Computed values

* Ac₂Ni₃O₉ [I23]: HSE06 formation enthalpy -1.74 eV per atom
* Li₅SbSe [P6₃/mmc]: r2SCAN formation enthalpy -1.00 eV per atom
* Ca₃Sb [C2/m]: r2SCAN formation enthalpy -0.77 eV per atom
* Fe₂MoO₆ [Pbcn]: r2SCAN+U formation enthalpy -1.76 eV per atom
* Cu₃AlP₂ [R3m]: r2SCAN+rVV10 formation enthalpy -0.02 eV per atom
* Ac2MoO6 [I41/acd]: r2SCAN formation enthalpy -3.17 eV per atom
* CuMgMnGaO4 [I-4]: HSEsol formation enthalpy -1.86 eV per atom
* Cu₃MgSi₄O₁₂ [P2/m]: r2SCAN+U formation enthalpy -2.40 eV per atom